{"formula": "ordered AlP0.5As0.5", "sg": "I-42d", "xc": "SCAN", "computed E_g [eV]": 1.81}
{"formula": "RbK3Na2P2", "sg": "P3m1", "case": "on the lattice of RbK3Na2As2", "xc": "LDA", "computed minimum direct band gap [eV]": 0.325}
{"formula": "chalcopyrite CdSiSb2", "xc": "PET-OMAD-S (machine-learned potential)", "cell volume per atom [Å3/atom]": 29.7}
{"formula": "K7NaSe4", "sg": "P-43m", "xc": "PET-OMAD-S (machine-learned potential)", "bulk elastic modulus [GPa]": 18}
{"formula": "PtSnZrS6", "sg": "P3m1", "xc": "HSE06+D3(BJ)", "computed minimum direct band gap [eV]": 1.867}
{"formula": "Ta3VO10", "sg": "P1", "xc": "GGA-PBEsol", "remark": "doubtful", "electron band mass [m_0]": 3.83}
{"formula": "ThCdK2TeS3", "sg": "Pm", "xc": "HSE06", "hole eff. mass (directional harmonic avg.) [m_0]": 0.539}
{"formula": "Ta10NbV", "sg": "C2/m", "xc": "PET-OMat-S (machine-learned potential)", "bulk elastic modulus [GPa]": 184}
{"formula": "FeLiCl4", "sg": "I-4", "xc": "PET-OMat-S (machine-learned potential)", "remark": "doubtful: it relaxed to a cell whose proportions differ from the given one's by over 8%", "shear modulus (VRH average) [GPa]": 3.13, "modulus of elasticity (Hill average) [GPa]": 7.35, "elastic constant C11 [GPa]": 7.28, "elastic constant C12 [GPa]": -0.39, "elastic constant C13 [GPa]": 3.51, "elastic constant C33 [GPa]": 8.69}
{"formula": "RbPbIrH6", "sg": "P3m1", "xc": "RPA@r2SCAN", "heat of formation [eV per atom]": -0.09}
{"formula": "GaYLa2", "sg": "P4/mmm", "xc": "HSE06", "computed E_g [eV]": 0.00}
{"formula": "Sr2AsCl", "sg": "R-3m", "case": "+2% biaxial strain in the (0001) plane", "xc": "r²SCAN", "cell volume per atom [Å3/atom]": 31.9}
{"formula": "ordered Sr0.5Ca0.5Ag", "sg": "Fm-3m", "xc": "HSE06", "bulk elastic modulus [GPa]": 30}
{"formula": "InAl2Co3Ir3Sc3", "sg": "Imm2", "xc": "r2SCAN+rVV10", "density of states N(E) averaged over approximately E_F ± 0.4 eV [states/eV per atom]": 0.316, "E_mix (ref. ScIrCoAl and ScIrCoIn, both F-43m) [meV/atom]": 4.319}
{"formula": "AuV", "sg": "P4/nmm", "case": "at 8 GPa", "xc": "r²SCAN", "lowest optical-branch frequency at the BZ center (negative for an imaginary mode) [cm^-1]": 114.4}
{"formula": "FeN4", "sg": "P-1", "case": "-3% biaxial strain in the (001) plane", "xc": "r²SCAN", "cell volume per atom [Å3/atom]": 7.1}
{"formula": "ZnGa2SnN4", "sg": "Pmm2", "xc": "r²SCAN", "computed E_g [eV]": 0.22}
{"formula": "CoPdAg2In", "sg": "P3m1", "xc": "r²SCAN", "density of states N(E) averaged over approximately E_F ± 0.2 eV [states/eV per atom]": 0.495, "spin polarization near the Fermi level [%]": -25.52, "maximum local spin moment [μB]": 2.090}
{"formula": "In2ZnCu2Se5", "sg": "Cm", "xc": "MACE-MPA-0 (machine-learned potential)", "heat of formation [eV per atom]": -0.50}
{"formula": "KBC", "sg": "P63/mmc", "xc": "PET-MAD-S 1.6 (machine-learned potential)", "elastic constant C44 [GPa]": 55.29, "Voigt-Reuss-Hill Poisson ratio ν_VRH": 0.152, "polycrystalline longitudinal sound velocity [km s⁻¹]": 9.537, "polycrystalline transverse sound velocity [km s⁻¹]": 6.109, "elastic Debye temperature θ_D [K]": 887.7}
{"formula": "AlCo3Mn2", "sg": "Cmmm", "xc": "HSEsol", "remark": "doubtful", "cell volume per atom [Å3/atom]": 12.3}
{"formula": "Pt10RhIr", "sg": "I4/mmm", "case": "+1.5% (001) biaxial strain", "xc": "PET-OMAD-S (machine-learned potential)", "remark": "without LO-TO splitting", "highest phonon wavenumber at q = 0 (without LO–TO splitting) [cm^-1]": 211}
{"formula": "Na2SnAs2", "sg": "P-3m1", "xc": "PET-OMat-S (machine-learned potential)", "cell volume per atom [Å3/atom]": 25.2}
{"formula": "Ta2WMoAs4", "sg": "Amm2", "xc": "GGA-PBEsol", "bulk elastic modulus [GPa]": 198}